Calculations on an In atom (bonded to 5 O; 2.72 Å from the defect) at interstitial H (charge +1; as a hydroxyl; nearest metals In at 2.6 Å, In at 2.7 Å, Ga at 3.0 Å, Ga at 3.1 Å and Zn at 3.1 Å) in low-density amorphous InGaZnO4 (5.24 g/cm³) with DFT-r2SCAN (remark: not checked against measurements; a learned potential made the glass; without the cell's charged background, about 0.2 eV higher per unit of positive charge; with the core hole its sign may differ) yield an initial-state contribution to the In 1s binding energy shift from the average over In atoms in the defect-free film of 0.12 eV and an initial-state indium 1s core-electron binding energy minus that of the same atom without the defect of 0.28 eV.